First-principles data

Compound & System & Method & Remark & Most stable charge state [e] \\
\hline
an extra Rh atom in amorphous La2O3 & Fermi level at mid-gap & r2SCAN meta-GGA & not checked against measurements; a learned potential made the glass & 1 \\